DFT results

HgMnRbCsF6 [F-43m] | PBEsol+U (remark: doubtful: the cell and its end members may not have kept one structure) | mixing enthalpy with respect to Fm-3m Rb2MnHgF6 and Fm-3m Cs2MnHgF6 -53.21 meV atom⁻¹